DFT results

formula  space group  measured  functional  enthalpy of formation [eV per atom]
Fr4O5Pu  I4, No. 79  -  r²SCAN+U  -2.04
CrGeOS  Amm2, No. 38  -  r²SCAN+rVV10  -0.87
C13H13N3O  Pc, No. 7  -  r²SCAN+rVV10  -0.12
CuGaPd  P3m1, No. 156  -  r2SCAN meta-GGA  -0.35
LaNi8Si3  C2/c, No. 15  -  r2SCAN meta-GGA  -0.53
Cl6MoNaTl  P-31c, No. 163  -  r²SCAN+U+rVV10  -1.31
Al4Co3  R-3m, No. 166  -  r2SCAN meta-GGA  -0.42
anticotunnite Rb2S  -  Rb2S (Fm-3m): formation enthalpy -83.2 kcal/mol (298 K)  r²SCAN+rVV10  -1.23
Pt2Sc  C2/m, No. 12  -  r2SCAN meta-GGA  -1.18
ordered K0.5Na0.5NbO3  Pm, No. 6  -  r2SCAN meta-GGA  -2.75
CuFeRh2  Fm-3m, No. 225  -  r2SCAN meta-GGA  -0.09
Ca2P3Zn2  C2/m, No. 12  -  r2SCAN meta-GGA  -0.96